{"compound": "SiO2/4H-SiC(1-100) interface", "system": "Si dangling bond (backed by three C) (charge -1; 0.2 Å into the 4H-SiC from the interface; nearest its centre are Si at 0.0 Å, C at 1.9 Å and C at 2.0 Å) in a stack", "method": "PBEsol on HSE06 geometries", "remark": "atoms' shifts narrowly missed their lab check; one small model of the interface", "defect-induced initial-state Si 2p CLS of a single atom at 0.0 Å from the centre of the defect [eV]": -1.43, "defect-induced initial-state C 1s CLS of a single atom at 1.9 Å from the centre of the defect [eV]": -0.89, "defect-induced initial-state C 1s binding-energy shift for one atom 2.0 Å from the defect center (lower-valued of 2 site types at that distance) [eV]": -0.80, "defect-induced ΔE_B(C 1s) (initial state, one atom 2.0 Å from the defect center, higher of 2 distinct values there) [eV]": -0.61, "defect-induced initial-state O 1s CLS of a single atom at 2.6 Å from the centre of the defect [eV]": -0.81, "initial-state ΔBE(Si 2p) due to the defect (avg. of 2 atoms, lower ΔBE of 2 site types 3.1 Å from defect center) [eV]": -0.60}
{"compound": "SiO2 on Si(001)", "system": "Si dangling bond (backed by three Si, a model of the Pb1 centre) with added S (charge +1; at the interface; nearest its centre are S at 1.1 Å, Si at 1.1 Å and Si at 2.4 Å) in a stack", "method": "PBEsol on HSE06 geometries", "remark": "atoms' shifts narrowly missed their lab check; one small model of the interface", "defect-induced initial-state Si 2p CLS of a single atom at 1.1 Å from the centre of the defect [eV]": 0.80, "defect-induced initial-state Si 2p CLS of a single atom at 2.4 Å from the centre of the defect [eV]": 0.61, "defect-induced initial-state Si 2p CLS of a single atom at 2.6 Å from the centre of the defect [eV]": 0.12, "defect-induced initial-state Si 2p CLS of a single atom at 3.0 Å from the centre of the defect [eV]": 0.22, "defect-induced initial-state Si 2p CLS of a single atom at 3.1 Å from the centre of the defect [eV]": 0.39, "average initial-state O 1s BE shift due to the defect for 2 atoms 3.4 Å from its center [eV]": 0.12}
{"compound": "amorphous SiO2 with a monoclinic HfO2(001) overlayer", "system": "O vacancy (charge 0; 1.9 Å into the amorphous SiO2 from the interface; nearest its centre are Si at 1.4 Å, Si at 1.4 Å and O at 2.4 Å) in a stack", "method": "PBEsol on HSE06 geometries", "remark": "atoms' shifts narrowly missed their lab check; one small model of the interface", "defect-induced initial-state Si 2p binding-energy shift for one atom 1.4 Å from the defect center (lower-valued of 2 site types at that distance) [eV]": -0.11, "defect-induced ΔE_B(Si 2p) (initial state, one atom 1.4 Å from the defect center, higher of 2 distinct values there) [eV]": -0.03, "defect-induced initial-state O 1s binding-energy shift for one atom 2.4 Å from the defect center (lower-valued of 2 site types at that distance) [eV]": -0.07, "defect-induced initial-state O 1s binding-energy shift averaged over 2 atoms 2.4 Å from the defect center (higher-valued of 2 site types at that distance) [eV]": 0.16, "defect-induced initial-state O 1s CLS of a single atom at 2.5 Å from the centre of the defect [eV]": 0.04, "defect-induced initial-state O 1s CLS of a single atom at 2.7 Å from the centre of the defect [eV]": -0.07}
{"compound": "orthorhombic Hf0.5Zr0.5O2(100) on amorphous SiO2", "system": "O vacancy with 2 Al in place of Hf and Zr beside it (charge +2; 1.2 Å into the orthorhombic Hf0.5Zr0.5O2 from the interface; nearest its centre are O at 1.2 Å, Al at 1.7 Å and Al at 1.9 Å) in a stack", "method": "PBEsol on HSE06 geometries", "remark": "atoms' shifts narrowly missed their lab check; one small model of the interface; the alloy is an ordered stand-in", "defect-induced initial-state Si 2p CLS of a single atom at 3.5 Å from the centre of the defect [eV]": 0.49, "defect-induced initial-state O 1s CLS of a single atom at 3.7 Å from the centre of the defect [eV]": 3.04, "defect-induced initial-state Si 2p CLS of a single atom at 3.8 Å from the centre of the defect [eV]": 0.38, "defect-induced initial-state O 1s CLS of a single atom at 3.9 Å from the centre of the defect [eV]": 0.39, "defect-induced initial-state O 1s CLS of a single atom at 4.4 Å from the centre of the defect [eV]": 2.76, "defect-induced initial-state Si 2p CLS of a single atom at 4.5 Å from the centre of the defect [eV]": 0.60}
{"compound": "amorphous SiO2 layer between (0001)-oriented ruthenium electrodes with an additional 1.1 oxygen atoms per square nanometre", "system": "N on O's site (4.4 Å into the amorphous SiO2 from the electrode's outer plane; nearest its centre are N at 0.0 Å, Si at 1.7 Å and Si at 1.7 Å) in a stack", "method": "PBEsol on r2SCAN geometries", "remark": "atoms' shifts narrowly missed their lab check; one small model of the interface", "average initial-state Si 2p BE shift due to the defect for 2 atoms 1.7 Å from its center [eV]": -1.56, "initial-state ΔBE(O 1s) due to the defect (avg. of 2 atoms, lower ΔBE of 2 site types 2.7 Å from defect center) [eV]": -0.97, "defect-induced ΔE_B(O 1s) (initial state, one atom 2.7 Å from the defect center, higher of 2 distinct values there) [eV]": -0.84, "defect-induced initial-state O 1s binding-energy shift for one atom 2.8 Å from the defect center (lower-valued of 2 site types at that distance) [eV]": -1.00, "defect-induced ΔE_B(O 1s) (initial state, one atom 2.8 Å from the defect center, higher of 2 distinct values there) [eV]": -0.75, "defect-induced initial-state O 1s CLS of a single atom at 2.9 Å from the centre of the defect [eV]": -0.87}